Relaxed structures from a DFT study of NbCl5 adsorbed on Si-terminated NbSi2(10-12) precovered with 5.2 I per nm²

They can include metastable forms and reference structures, such as a clean host or a free molecule. Learned potentials proposed many of the starting structures, and made any amorphous part.

A slab (Cl5I8Nb28Si60), relaxed in rev-vdW-DF2 with the first 45 atoms held:
101
Lattice="14.3393 0 0 -4.658 10.7008 0 0 0 27.5" pbc="T T F"
Si 10.837 1.617 6
Si 6.56 2.243 6.037
Si -0.275 5.184 6
Si 9.787 5.81 6.037
Si 2.952 8.751 6
Si -1.325 9.377 6.037
Si 13.782 0.504 6.487
Si 2.67 4.071 6.487
Si 5.897 7.638 6.487
Nb 8.364 0.541 6.881
Si 4.105 1.081 6.863
Nb 11.592 4.108 6.881
Si 7.332 4.648 6.863
Nb 0.479 7.674 6.881
Si 10.559 8.215 6.863
Nb 0.284 2.986 7.313
Nb 3.511 6.553 7.313
Nb 6.738 10.12 7.313
Nb 1.702 0.082 7.744
Nb 4.929 3.648 7.744
Nb 8.156 7.215 7.744
Si 9.119 3.031 7.763
Si -1.993 6.598 7.763
Si 1.234 10.165 7.763
Si 12.238 1.901 8.138
Si 1.126 5.468 8.138
Si 4.353 9.035 8.138
Si 6.803 2.023 8.588
Si 2.526 2.649 8.626
Si 10.03 5.59 8.588
Si 5.753 6.216 8.626
Si -1.082 9.157 8.588
Si 8.981 9.783 8.626
Si 9.748 0.911 9.076
Si -1.364 4.478 9.076
Si 1.863 8.045 9.076
Nb 4.331 0.947 9.47
Si 0.071 1.487 9.451
Nb 7.558 4.514 9.47
Si 3.298 5.054 9.451
Nb 10.785 8.081 9.47
Si 6.525 8.621 9.451
Nb 10.589 3.393 9.901
Nb -0.523 6.96 9.901
Nb 2.704 10.526 9.901
Nb 12.009 0.508 10.291
Si 5.095 3.432 10.323
Nb 0.895 4.069 10.292
Si 8.326 7.001 10.32
Nb 4.128 7.631 10.281
Si -2.79 10.584 10.319
Si 8.216 2.307 10.698
Si 11.455 5.85 10.727
Si 0.347 9.437 10.694
Si 1.731 6.63 11.142
Si 4.959 10.195 11.139
Si 2.698 2.426 11.25
Si 12.827 3.092 11.16
Si 5.916 5.973 11.248
Si 9.146 9.562 11.24
Si 5.739 1.312 11.742
Si 8.972 4.893 11.731
Si -2.129 8.492 11.698
Nb 0.277 1.403 11.992
Nb 3.517 4.958 11.998
Nb 6.738 8.515 11.999
Si 10.509 1.81 12.173
Si -0.604 5.42 12.219
Si 2.602 8.977 12.182
Nb 3.356 0.221 12.431
Nb 6.618 3.753 12.409
Nb 9.817 7.37 12.419
Nb 8.009 0.808 12.824
Nb 0.136 7.962 12.818
Si 12.26 0.278 12.925
Si 1.177 3.882 12.916
Si 4.391 7.438 12.899
Nb 11.226 4.425 12.952
Si 4.239 2.772 13.128
Si 7.482 6.314 13.096
Si -3.659 9.905 13.108
Si -2.167 6.793 13.443
Si 8.978 3.102 13.492
Si 1.025 10.254 13.497
Si 13.048 2.691 13.659
Si 2.082 6.409 13.723
Si 5.214 9.867 13.724
I 3.156 1.516 15.122
I 9.623 8.671 15.116
I 6.855 4.91 15.169
I 6.897 0.442 15.541
Cl 11.084 4.893 15.489
I -0.934 7.665 15.526
Cl 9.885 2.071 15.98
I 2.563 5.771 16.137
I 5.678 9.098 16.113
I -0.869 2.243 16.235
Nb 11.015 3.506 17.511
Cl 9.134 4.554 18.309
Cl -1.758 4.915 18.481
Cl 11.131 1.806 19.063

A slab (Cl5I8Nb28Si60, net moment 0.5 μB), relaxed in rev-vdW-DF2 with the first 45 atoms held:
101
Lattice="14.3393 0 0 -4.658 10.7008 0 0 0 27.5" pbc="T T F"
Si 10.837 1.617 6
Si 6.56 2.243 6.037
Si -0.275 5.184 6
Si 9.787 5.81 6.037
Si 2.952 8.751 6
Si -1.325 9.377 6.037
Si 13.782 0.504 6.487
Si 2.67 4.071 6.487
Si 5.897 7.638 6.487
Nb 8.364 0.541 6.881
Si 4.105 1.081 6.863
Nb 11.592 4.108 6.881
Si 7.332 4.648 6.863
Nb 0.479 7.674 6.881
Si 10.559 8.215 6.863
Nb 0.284 2.986 7.313
Nb 3.511 6.553 7.313
Nb 6.738 10.12 7.313
Nb 1.702 0.082 7.744
Nb 4.929 3.648 7.744
Nb 8.156 7.215 7.744
Si 9.119 3.031 7.763
Si -1.993 6.598 7.763
Si 1.234 10.165 7.763
Si 12.238 1.901 8.138
Si 1.126 5.468 8.138
Si 4.353 9.035 8.138
Si 6.803 2.023 8.588
Si 2.526 2.649 8.626
Si 10.03 5.59 8.588
Si 5.753 6.216 8.626
Si -1.082 9.157 8.588
Si 8.981 9.783 8.626
Si 9.748 0.911 9.076
Si -1.364 4.478 9.076
Si 1.863 8.045 9.076
Nb 4.331 0.947 9.47
Si 0.071 1.487 9.451
Nb 7.558 4.514 9.47
Si 3.298 5.054 9.451
Nb 10.785 8.081 9.47
Si 6.525 8.621 9.451
Nb 10.589 3.393 9.901
Nb -0.523 6.96 9.901
Nb 2.704 10.526 9.901
Nb 12.013 0.503 10.29
Si 5.095 3.432 10.326
Nb 0.899 4.068 10.283
Si 8.323 6.998 10.323
Nb 4.125 7.633 10.282
Si -2.793 10.568 10.326
Si 8.225 2.294 10.712
Si 11.45 5.867 10.701
Si 0.337 9.43 10.705
Si 12.839 3.07 11.148
Si 1.726 6.634 11.146
Si 4.948 10.197 11.137
Si 2.688 2.41 11.24
Si 5.917 5.979 11.239
Si 9.142 9.547 11.24
Si 8.959 4.88 11.749
Si -2.152 8.448 11.748
Si 5.734 1.31 11.752
Nb 0.275 1.388 11.995
Nb 3.503 4.953 11.993
Nb 6.729 8.518 11.99
Si 10.481 1.868 12.181
Si -0.637 5.421 12.178
Si 2.592 8.993 12.177
Nb 3.35 0.206 12.439
Nb 6.577 3.775 12.442
Nb 9.804 7.343 12.435
Nb 11.234 4.392 12.831
Nb 0.12 7.946 12.838
Si 12.276 0.363 12.919
Nb 8.002 0.82 12.866
Si 1.16 3.918 12.902
Si 4.372 7.465 12.899
Si 4.215 2.756 13.11
Si 7.442 6.325 13.113
Si -3.674 9.889 13.114
Si 8.915 3.129 13.527
Si -2.199 6.69 13.51
Si 1.023 10.239 13.519
Si 5.295 9.982 13.636
Si -1.106 2.902 13.735
Si 2.084 6.417 13.73
I 3.166 1.518 15.113
I 6.374 5.086 15.115
I 9.591 8.655 15.117
I 10.156 4.146 15.536
I 6.922 0.432 15.578
I -0.96 7.596 15.559
Cl 5.629 8.907 15.814
I 2.513 5.733 16.145
I -0.658 2.285 16.166
Cl 10.189 1.082 17.46
Nb 5.671 9.64 18.234
Cl 7.684 8.527 18.308
Cl 3.711 8.515 18.512
Cl 5.83 10.275 20.447

A slab (Cl5I8Nb28Si60), relaxed in rev-vdW-DF2 with the first 45 atoms held:
101
Lattice="14.3393 0 0 -4.658 10.7008 0 0 0 27.5" pbc="T T F"
Si 10.837 1.617 6
Si 6.56 2.243 6.037
Si -0.275 5.184 6
Si 9.787 5.81 6.037
Si 2.952 8.751 6
Si -1.325 9.377 6.037
Si 13.782 0.504 6.487
Si 2.67 4.071 6.487
Si 5.897 7.638 6.487
Nb 8.364 0.541 6.881
Si 4.105 1.081 6.863
Nb 11.592 4.108 6.881
Si 7.332 4.648 6.863
Nb 0.479 7.674 6.881
Si 10.559 8.215 6.863
Nb 0.284 2.986 7.313
Nb 3.511 6.553 7.313
Nb 6.738 10.12 7.313
Nb 1.702 0.082 7.744
Nb 4.929 3.648 7.744
Nb 8.156 7.215 7.744
Si 9.119 3.031 7.763
Si -1.993 6.598 7.763
Si 1.234 10.165 7.763
Si 12.238 1.901 8.138
Si 1.126 5.468 8.138
Si 4.353 9.035 8.138
Si 6.803 2.023 8.588
Si 2.526 2.649 8.626
Si 10.03 5.59 8.588
Si 5.753 6.216 8.626
Si -1.082 9.157 8.588
Si 8.981 9.783 8.626
Si 9.748 0.911 9.076
Si -1.364 4.478 9.076
Si 1.863 8.045 9.076
Nb 4.331 0.947 9.47
Si 0.071 1.487 9.451
Nb 7.558 4.514 9.47
Si 3.298 5.054 9.451
Nb 10.785 8.081 9.47
Si 6.525 8.621 9.451
Nb 10.589 3.393 9.901
Nb -0.523 6.96 9.901
Nb 2.704 10.526 9.901
Nb 11.991 0.494 10.277
Si 5.065 3.412 10.338
Si 8.315 7.013 10.307
Nb 4.132 7.626 10.297
Nb 0.908 4.069 10.351
Si -2.763 10.613 10.38
Si 8.203 2.288 10.733
Si 11.399 5.873 10.665
Si 0.346 9.416 10.753
Si 1.766 6.66 11.096
Si 12.855 3.057 11.196
Si 5.97 5.986 11.198
Si 9.142 9.557 11.201
Si 4.933 10.222 11.156
Si 2.691 2.406 11.338
Si 5.767 1.278 11.633
Si 8.944 4.923 11.681
Si -2.119 8.466 11.777
Nb 3.599 4.983 11.944
Nb 0.236 1.36 12.049
Si -0.824 5.384 11.993
Nb 6.719 8.543 11.981
Si 2.612 8.968 12.111
Si 10.419 1.828 12.19
Nb 9.809 7.359 12.404
Nb 6.555 3.802 12.465
Nb 3.454 0.176 12.673
Nb 11.165 4.392 12.791
Nb 0.177 7.798 12.837
Si 12.21 0.189 12.889
Si 4.451 7.477 12.896
Nb 7.949 0.88 12.972
Si 1.286 4.934 12.963
Si 7.481 6.378 13.087
Si -3.699 9.876 13.095
Si 4.286 2.772 13.222
Si 8.873 3.242 13.453
Si -2.23 6.647 13.474
Si 1.113 10.039 13.623
Si 5.155 9.835 13.723
Si 12.482 2.39 13.814
Si 2.422 6.783 13.965
I 0.737 2.878 14.546
I 6.393 5.275 15.081
I 9.65 8.585 15.117
Cl 3.091 0.183 15.216
Nb 5.383 1.331 15.193
Cl 3.853 3.243 15.445
Cl 7.815 1.45 15.503
I 10.003 4.384 15.474
I -0.961 7.249 15.54
Cl 1.423 9.677 15.841
I 5.368 9.075 16.127
I 12.223 1.426 16.205
I 2.625 6.288 16.425
Cl 5.295 1.553 17.578

A slab (Cl5I8Nb28Si60, net moment 0.5 μB), relaxed in rev-vdW-DF2 with the first 45 atoms held:
101
Lattice="14.3393 0 0 -4.658 10.7008 0 0 0 27.5" pbc="T T F"
Si 10.837 1.617 6
Si 6.56 2.243 6.037
Si -0.275 5.184 6
Si 9.787 5.81 6.037
Si 2.952 8.751 6
Si -1.325 9.377 6.037
Si 13.782 0.504 6.487
Si 2.67 4.071 6.487
Si 5.897 7.638 6.487
Nb 8.364 0.541 6.881
Si 4.105 1.081 6.863
Nb 11.592 4.108 6.881
Si 7.332 4.648 6.863
Nb 0.479 7.674 6.881
Si 10.559 8.215 6.863
Nb 0.284 2.986 7.313
Nb 3.511 6.553 7.313
Nb 6.738 10.12 7.313
Nb 1.702 0.082 7.744
Nb 4.929 3.648 7.744
Nb 8.156 7.215 7.744
Si 9.119 3.031 7.763
Si -1.993 6.598 7.763
Si 1.234 10.165 7.763
Si 12.238 1.901 8.138
Si 1.126 5.468 8.138
Si 4.353 9.035 8.138
Si 6.803 2.023 8.588
Si 2.526 2.649 8.626
Si 10.03 5.59 8.588
Si 5.753 6.216 8.626
Si -1.082 9.157 8.588
Si 8.981 9.783 8.626
Si 9.748 0.911 9.076
Si -1.364 4.478 9.076
Si 1.863 8.045 9.076
Nb 4.331 0.947 9.47
Si 0.071 1.487 9.451
Nb 7.558 4.514 9.47
Si 3.298 5.054 9.451
Nb 10.785 8.081 9.47
Si 6.525 8.621 9.451
Nb 10.589 3.393 9.901
Nb -0.523 6.96 9.901
Nb 2.704 10.526 9.901
Nb 12.012 0.501 10.283
Si 5.096 3.431 10.323
Nb 0.898 4.066 10.281
Si 8.319 7.001 10.326
Nb 4.128 7.637 10.29
Si -2.79 10.566 10.325
Si 8.223 2.3 10.701
Si 11.449 5.863 10.705
Si 0.339 9.428 10.712
Si 12.838 3.067 11.146
Si 1.721 6.63 11.137
Si 4.954 10.204 11.148
Si 2.69 2.412 11.238
Si 5.914 5.98 11.241
Si 9.142 9.544 11.24
Si 5.732 1.313 11.75
Si 8.96 4.88 11.749
Si -2.152 8.444 11.752
Nb 0.276 1.386 11.992
Nb 3.501 4.951 11.99
Nb 6.729 8.522 11.995
Si 10.475 1.854 12.178
Si -0.634 5.426 12.177
Si 2.596 9.002 12.181
Nb 3.35 0.208 12.441
Nb 6.576 3.776 12.436
Nb 9.805 7.34 12.44
Nb 8.007 0.824 12.832
Nb 11.232 4.379 12.838
Si 12.273 0.351 12.902
Si 1.144 3.895 12.897
Si 4.391 7.496 12.92
Nb 0.116 7.954 12.865
Si 4.214 2.757 13.113
Si 7.437 6.322 13.115
Si -3.67 9.89 13.11
Si 8.912 3.123 13.511
Si -2.204 6.673 13.519
Si 1.03 10.262 13.526
Si 2.061 6.409 13.634
Si -1.145 2.848 13.73
Si 5.351 10.039 13.735
I 3.15 1.516 15.115
I 6.361 5.088 15.119
I 9.62 8.652 15.113
I 6.93 0.568 15.539
I 10.152 4.03 15.559
I -0.963 7.573 15.577
Cl 2.366 5.311 15.808
I -0.714 2.163 16.144
I 5.806 9.43 16.166
Cl 2.357 8.18 17.455
Nb 2.416 6.032 18.227
Cl 4.381 4.835 18.306
Cl 0.412 4.986 18.496
Cl 2.597 6.657 20.441

A slab (Cl5I8Nb28Si60), relaxed in rev-vdW-DF2 with the first 45 atoms held:
101
Lattice="14.3393 0 0 -4.658 10.7008 0 0 0 27.5" pbc="T T F"
Si 10.837 1.617 6
Si 6.56 2.243 6.037
Si -0.275 5.184 6
Si 9.787 5.81 6.037
Si 2.952 8.751 6
Si -1.325 9.377 6.037
Si 13.782 0.504 6.487
Si 2.67 4.071 6.487
Si 5.897 7.638 6.487
Nb 8.364 0.541 6.881
Si 4.105 1.081 6.863
Nb 11.592 4.108 6.881
Si 7.332 4.648 6.863
Nb 0.479 7.674 6.881
Si 10.559 8.215 6.863
Nb 0.284 2.986 7.313
Nb 3.511 6.553 7.313
Nb 6.738 10.12 7.313
Nb 1.702 0.082 7.744
Nb 4.929 3.648 7.744
Nb 8.156 7.215 7.744
Si 9.119 3.031 7.763
Si -1.993 6.598 7.763
Si 1.234 10.165 7.763
Si 12.238 1.901 8.138
Si 1.126 5.468 8.138
Si 4.353 9.035 8.138
Si 6.803 2.023 8.588
Si 2.526 2.649 8.626
Si 10.03 5.59 8.588
Si 5.753 6.216 8.626
Si -1.082 9.157 8.588
Si 8.981 9.783 8.626
Si 9.748 0.911 9.076
Si -1.364 4.478 9.076
Si 1.863 8.045 9.076
Nb 4.331 0.947 9.47
Si 0.071 1.487 9.451
Nb 7.558 4.514 9.47
Si 3.298 5.054 9.451
Nb 10.785 8.081 9.47
Si 6.525 8.621 9.451
Nb 10.589 3.393 9.901
Nb -0.523 6.96 9.901
Nb 2.704 10.526 9.901
Nb 12.008 0.521 10.298
Si 5.099 3.458 10.313
Nb 0.883 4.074 10.291
Si 8.315 6.985 10.325
Nb 4.128 7.637 10.307
Si -2.801 10.574 10.299
Si 8.248 2.281 10.704
Si 11.45 5.838 10.737
Si 0.349 9.426 10.671
Si 1.736 6.604 11.147
Si 2.644 2.401 11.195
Si 12.807 3.093 11.185
Si 5.955 6.001 11.194
Si 9.132 9.57 11.231
Si 4.961 10.203 11.159
Si 5.782 1.275 11.71
Si -2.148 8.477 11.678
Si 8.999 4.847 11.776
Nb 0.27 1.403 11.966
Nb 6.744 8.496 12.016
Nb 3.537 4.958 12.104
Si 2.556 9.012 12.129
Si -0.642 5.424 12.227
Si 10.397 1.922 12.258
Nb 3.361 0.192 12.379
Nb 6.567 3.769 12.391
Nb 9.809 7.385 12.39
Nb 8.016 0.823 12.846
Nb 0.102 7.974 12.789
Si 12.223 0.386 12.909
Si 1.164 3.904 12.926
Si 4.358 7.612 12.942
Si 4.206 2.628 12.986
Nb 11.247 4.423 12.999
Si -3.644 9.922 13.063
Si 7.514 6.249 13.156
Si -2.222 6.815 13.454
Si 1.03 10.237 13.501
Si -1.134 2.743 13.733
Si 8.798 3.229 13.723
Si 2.148 6.662 13.763
Si 5.331 9.983 13.766
I 5.095 4.861 14.606
I 3.209 1.432 15.074
I 9.616 8.879 15.076
Cl 8.07 6.022 15.385
I -1.032 7.815 15.483
I 6.929 0.279 15.557
Cl 11.485 4.77 15.575
I -0.514 2.213 16.141
I 5.767 9.065 16.109
Nb 9.291 3.962 16.245
I 2.332 6.274 16.292
Cl 10.227 1.903 16.529
Cl 7.274 3.308 17.217
Cl 9.602 5.496 18.023

A slab (Cl5I8Nb28Si60), relaxed in rev-vdW-DF2 with the first 45 atoms held:
101
Lattice="14.3393 0 0 -4.658 10.7008 0 0 0 27.5" pbc="T T F"
Si 10.837 1.617 6
Si 6.56 2.243 6.037
Si -0.275 5.184 6
Si 9.787 5.81 6.037
Si 2.952 8.751 6
Si -1.325 9.377 6.037
Si 13.782 0.504 6.487
Si 2.67 4.071 6.487
Si 5.897 7.638 6.487
Nb 8.364 0.541 6.881
Si 4.105 1.081 6.863
Nb 11.592 4.108 6.881
Si 7.332 4.648 6.863
Nb 0.479 7.674 6.881
Si 10.559 8.215 6.863
Nb 0.284 2.986 7.313
Nb 3.511 6.553 7.313
Nb 6.738 10.12 7.313
Nb 1.702 0.082 7.744
Nb 4.929 3.648 7.744
Nb 8.156 7.215 7.744
Si 9.119 3.031 7.763
Si -1.993 6.598 7.763
Si 1.234 10.165 7.763
Si 12.238 1.901 8.138
Si 1.126 5.468 8.138
Si 4.353 9.035 8.138
Si 6.803 2.023 8.588
Si 2.526 2.649 8.626
Si 10.03 5.59 8.588
Si 5.753 6.216 8.626
Si -1.082 9.157 8.588
Si 8.981 9.783 8.626
Si 9.748 0.911 9.076
Si -1.364 4.478 9.076
Si 1.863 8.045 9.076
Nb 4.331 0.947 9.47
Si 0.071 1.487 9.451
Nb 7.558 4.514 9.47
Si 3.298 5.054 9.451
Nb 10.785 8.081 9.47
Si 6.525 8.621 9.451
Nb 10.589 3.393 9.901
Nb -0.523 6.96 9.901
Nb 2.704 10.526 9.901
Nb 12.008 0.495 10.282
Si 5.093 3.433 10.327
Nb 0.902 4.072 10.285
Si 8.322 7 10.324
Nb 4.127 7.635 10.287
Si -2.787 10.567 10.322
Si 8.221 2.296 10.706
Si 11.452 5.858 10.707
Si 0.339 9.433 10.701
Si 12.83 3.051 11.126
Si 1.727 6.637 11.148
Si 4.952 10.202 11.149
Si 2.687 2.41 11.239
Si 5.916 5.977 11.242
Si 9.142 9.546 11.241
Si 8.952 4.876 11.746
Si -2.146 8.442 11.743
Si 5.734 1.31 11.752
Nb 0.279 1.382 11.998
Nb 3.503 4.954 11.993
Nb 6.731 8.522 11.993
Si 10.478 1.865 12.183
Si -0.628 5.43 12.183
Si 2.587 8.992 12.175
Nb 3.353 0.204 12.435
Nb 6.573 3.772 12.443
Nb 9.805 7.342 12.438
Nb 8.004 0.813 12.84
Nb 0.123 7.952 12.834
Si 12.245 0.318 12.912
Si 1.181 3.94 12.908
Nb 11.213 4.4 12.867
Si 4.386 7.495 12.908
Si 4.204 2.75 13.118
Si 7.442 6.327 13.116
Si -3.652 9.885 13.1
Si -1.183 2.87 13.532
Si 8.905 3.107 13.529
Si -2.197 6.699 13.522
Si 1.025 10.252 13.517
Si 2.135 6.478 13.737
Si 5.301 9.975 13.74
I 3.127 1.5 15.128
I 6.366 5.09 15.104
I 9.607 8.668 15.102
I -0.943 7.616 15.545
I 6.923 0.46 15.56
I 10.114 4.056 15.585
I 2.551 5.838 16.166
I 5.778 9.373 16.162
Cl 8.346 6.783 18.039
Cl -2.655 9.482 18.398
Cl 11.479 6.267 18.55
Cl 8.547 9.844 18.995
Nb 10.011 8.026 19.068
Cl 10.007 7.73 21.304

A slab (Cl5I8Nb28Si60), relaxed in rev-vdW-DF2 with the first 45 atoms held:
101
Lattice="14.3393 0 0 -4.658 10.7008 0 0 0 27.5" pbc="T T F"
Si 10.837 1.617 6
Si 6.56 2.243 6.037
Si -0.275 5.184 6
Si 9.787 5.81 6.037
Si 2.952 8.751 6
Si -1.325 9.377 6.037
Si 13.782 0.504 6.487
Si 2.67 4.071 6.487
Si 5.897 7.638 6.487
Nb 8.364 0.541 6.881
Si 4.105 1.081 6.863
Nb 11.592 4.108 6.881
Si 7.332 4.648 6.863
Nb 0.479 7.674 6.881
Si 10.559 8.215 6.863
Nb 0.284 2.986 7.313
Nb 3.511 6.553 7.313
Nb 6.738 10.12 7.313
Nb 1.702 0.082 7.744
Nb 4.929 3.648 7.744
Nb 8.156 7.215 7.744
Si 9.119 3.031 7.763
Si -1.993 6.598 7.763
Si 1.234 10.165 7.763
Si 12.238 1.901 8.138
Si 1.126 5.468 8.138
Si 4.353 9.035 8.138
Si 6.803 2.023 8.588
Si 2.526 2.649 8.626
Si 10.03 5.59 8.588
Si 5.753 6.216 8.626
Si -1.082 9.157 8.588
Si 8.981 9.783 8.626
Si 9.748 0.911 9.076
Si -1.364 4.478 9.076
Si 1.863 8.045 9.076
Nb 4.331 0.947 9.47
Si 0.071 1.487 9.451
Nb 7.558 4.514 9.47
Si 3.298 5.054 9.451
Nb 10.785 8.081 9.47
Si 6.525 8.621 9.451
Nb 10.589 3.393 9.901
Nb -0.523 6.96 9.901
Nb 2.704 10.526 9.901
Nb 12.003 0.498 10.293
Si 5.115 3.446 10.292
Nb 0.892 4.069 10.342
Si 8.332 7.02 10.303
Nb 4.109 7.648 10.322
Si -2.835 10.569 10.322
Si 8.238 2.284 10.699
Si 11.452 5.833 10.687
Si 0.328 9.414 10.693
Si 5.92 5.991 11.093
Si 1.73 6.649 11.132
Si 4.956 10.176 11.135
Si 2.615 2.365 11.178
Si 12.845 3.075 11.226
Si 9.184 9.582 11.247
Si 5.811 1.29 11.677
Si 9.062 4.815 11.68
Si -2.136 8.497 11.663
Nb 0.26 1.345 12.046
Si 2.54 9.033 12.049
Nb 3.603 5.017 12.103
Si -0.759 5.489 12.145
Nb 6.75 8.522 12.105
Si 10.404 1.88 12.178
Nb 3.383 0.2 12.331
Nb 6.573 3.776 12.367
Nb 9.828 7.343 12.367
Si 12.258 0.254 12.861
Nb 8.032 0.865 12.917
Si 4.25 2.651 12.912
Si 1.255 4.367 12.898
Nb 11.233 4.45 12.892
Si 7.483 6.148 12.869
Nb 0.126 8.01 12.921
Si 4.339 7.621 12.973
Si -3.575 9.807 13.263
Si 0.983 10.406 13.534
Si -2.218 6.828 13.558
Si 8.873 3.289 13.71
Si 2.137 6.535 13.659
Si 5.315 10.071 13.685
Si 12.336 2.352 13.885
I 5.229 4.986 14.605
I 0.701 2.698 14.73
I 8.16 7.787 14.733
Nb 2.492 9.028 15.016
I 4.002 1.311 15.153
Cl 7.625 0.791 15.39
Cl 0.033 8.414 15.394
I 11.948 5.43 15.691
Cl 5.051 9.204 15.738
Cl 2.431 6.421 15.823
I -3.491 9.709 15.863
I 8.461 3.982 16.157
I 11.825 1.538 16.263
Cl 2.32 9.209 17.406

A slab (I8Nb27Si60), relaxed in rev-vdW-DF2 with the first 45 atoms held:
95
Lattice="14.3393 0 0 -4.658 10.7008 0 0 0 27.5" pbc="T T F"
Si 10.837 1.617 6
Si 6.56 2.243 6.037
Si -0.275 5.184 6
Si 9.787 5.81 6.037
Si 2.952 8.751 6
Si -1.325 9.377 6.037
Si 13.782 0.504 6.487
Si 2.67 4.071 6.487
Si 5.897 7.638 6.487
Nb 8.364 0.541 6.881
Si 4.105 1.081 6.863
Nb 11.592 4.108 6.881
Si 7.332 4.648 6.863
Nb 0.479 7.674 6.881
Si 10.559 8.215 6.863
Nb 0.284 2.986 7.313
Nb 3.511 6.553 7.313
Nb 6.738 10.12 7.313
Nb 1.702 0.082 7.744
Nb 4.929 3.648 7.744
Nb 8.156 7.215 7.744
Si 9.119 3.031 7.763
Si -1.993 6.598 7.763
Si 1.234 10.165 7.763
Si 12.238 1.901 8.138
Si 1.126 5.468 8.138
Si 4.353 9.035 8.138
Si 6.803 2.023 8.588
Si 2.526 2.649 8.626
Si 10.03 5.59 8.588
Si 5.753 6.216 8.626
Si -1.082 9.157 8.588
Si 8.981 9.783 8.626
Si 9.748 0.911 9.076
Si -1.364 4.478 9.076
Si 1.863 8.045 9.076
Nb 4.331 0.947 9.47
Si 0.071 1.487 9.451
Nb 7.558 4.514 9.47
Si 3.298 5.054 9.451
Nb 10.785 8.081 9.47
Si 6.525 8.621 9.451
Nb 10.589 3.393 9.901
Nb -0.523 6.96 9.901
Nb 2.704 10.526 9.901
Nb 12.015 0.506 10.285
Si 5.095 3.434 10.324
Nb 0.9 4.069 10.287
Si 8.325 7 10.322
Nb 4.123 7.628 10.281
Si -2.792 10.567 10.326
Si 8.226 2.292 10.707
Si 11.452 5.866 10.703
Si 0.336 9.431 10.706
Si 12.839 3.072 11.148
Si 1.725 6.635 11.147
Si 4.945 10.182 11.122
Si 2.687 2.411 11.24
Si 5.914 5.979 11.24
Si 9.14 9.544 11.237
Si 5.726 1.312 11.743
Si 8.966 4.876 11.742
Si -2.15 8.444 11.749
Nb 0.275 1.388 11.992
Nb 3.504 4.955 11.993
Nb 6.733 8.515 11.999
Si 10.488 1.862 12.184
Si -0.639 5.425 12.175
Si 2.598 8.995 12.181
Nb 3.347 0.207 12.441
Nb 6.578 3.776 12.438
Nb 9.807 7.339 12.434
Nb 11.234 4.384 12.838
Nb 0.119 7.946 12.841
Si 12.294 0.369 12.906
Nb 7.986 0.831 12.866
Si 1.159 3.927 12.909
Si 4.363 7.45 12.911
Si 4.216 2.76 13.111
Si 7.457 6.315 13.101
Si -3.677 9.886 13.111
Si 8.914 3.131 13.515
Si -2.203 6.685 13.513
Si 5.283 10.018 13.525
Si 1.02 10.239 13.515
Si -1.093 2.908 13.733
Si 2.08 6.414 13.735
I 3.154 1.526 15.111
I 6.391 5.09 15.117
I 9.583 8.64 15.125
I 6.901 0.468 15.588
I 10.166 4.048 15.56
I -0.962 7.596 15.559
I -0.673 2.258 16.167
I 2.539 5.807 16.174
